{"formula": "BiMn3O6 (bismuth manganese oxide)", "sg": "No. 2", "xc": "hybrid DFT (HSE06)", "calculated minimum direct energy gap [eV]": 1.06}
{"formula": "SnIrO4 (tin iridium oxide)", "sg": "No. 65", "xc": "r2SCAN+rVV10", "E_form [eV atom⁻¹]": -1.37}
{"formula": "V3B4 (vanadium boride)", "sg": "No. 71", "xc": "DFT (r2SCAN)", "E_form [eV atom⁻¹]": -0.88, "experiment": "formation enthalpy -486.6 kJ/mol (298 K)"}
{"formula": "AuSnBO4", "sg": "P1", "xc": "r2SCAN+rVV10", "density [g/cc]": 7.75, "decomposition energy (negative if stable) [meV atom⁻¹]": 88, "cohesion energy [eV atom⁻¹]": 5.26, "electronic DOS g(EF) [per eV per atom]": 0.06}
{"formula": "Y2NiRh4B4 (yttrium nickel rhodium boride)", "sg": "No. 69", "xc": "DFT (r2SCAN)", "density [g/cc]": 8.05, "decomposition energy (negative if stable) [meV atom⁻¹]": 25, "cohesion energy [eV atom⁻¹]": 6.12, "electronic DOS g(EF) [per eV per atom]": 0.37}
{"formula": "ZnGaSi2P4", "sg": "C2", "xc": "r2SCAN+rVV10", "volume [Å3/atom]": 19.2}
{"formula": "Li2Ni5MnO8 (lithium nickel manganese oxide)", "sg": "No. 63", "xc": "r2SCAN+U", "volume [Å3/atom]": 8.9}
{"formula": "MnRhTe (manganese rhodium telluride)", "sg": "No. 216", "xc": "DFT (r2SCAN)", "maximum local magnetic moment [μB]": 4.06, "μ0M [T]": 0.83, "unsigned degree of spin polarisation at EF [%]": 65, "magnetic energy difference ΔE = E_other − EFM (lowest-energy other order) [meV per magnetic atom]": 21}
{"formula": "intermetallic V2RuAg", "sg": "No. 129", "xc": "DFT (r2SCAN)", "density [g/cc]": 9.04, "decomposition energy (negative if stable) [meV atom⁻¹]": 28, "cohesion energy [eV atom⁻¹]": 4.88, "electronic DOS g(EF) [per eV per atom]": 0.57}
{"formula": "CaFe2ScN3", "sg": "P42/mmc", "xc": "DFT (r2SCAN)", "density [g/cc]": 4.26, "cohesion energy [eV atom⁻¹]": 5.21}
{"formula": "Pb5Ti6SnO18 (lead titanium tin oxide)", "sg": "No. 99", "xc": "r2SCAN+rVV10", "magnetic moment per atom [μB per atom]": 0.00}
{"formula": "TiV2O6 (titanium vanadium oxide)", "sg": "No. 11", "xc": "DFT (r2SCAN)", "G [GPa]": 121, "elastic modulus (E) [GPa]": 303}